Calculated properties

in-diffusion of H at N-terminated ε-TaN(10-11), 1.2 H atoms/nm², from its most stable site up to 2.15 Å deep to that 2.15 to 4.3 Å deep by rev-vdW-DF2 (remark: not checked against measurements; the saddle leads to a state with a displaced host atom; not the effective barrier, as the route passes a lower minimum that would trap the atom) → ETS − EIS without zero-point energy 1.33 eV